Computed values

Hf2InN2 (hafnium indium nitride) [No. 10] | DFT (LDA) (remark: doubtful: the cell and its end members may not have kept one structure) | In3N2–Hf3N2 mixing energy (R-3m endmembers as reference) -161.6 meV/atom